DFT results

| Formula | Space group | Method | Result |
|---|---|---|---|
| ThSrNa2S4 | P2/m | r²SCAN + SOC | VB spin splitting 0.00 meV; spin-splitting coefficient αVB 0.00 eV Å; conduction-band spin splitting Δc 0.00 meV; coefficient α of the linear-in-k spin splitting in the conduction band 0.00 eV Å |
| Al2Ni4LaCa2 | C2/m | DFT (r2SCAN) | interband contribution to ε2 at 0.5 eV 81; interband contribution to ε2 at 0.75 eV 42; interband contribution to ε2 at 1 eV 28; interband contribution to ε2 at 1.25 eV 20; interband contribution to ε2 at 1.5 eV 19; interband contribution to ε2 at 2 eV 14 |